Computed values

At the DFT-PBEsol level, As2O2Se (I4/mmm) (remark: without LO-TO splitting) shows a highest Γ-point phonon frequency of 454 cm^-1.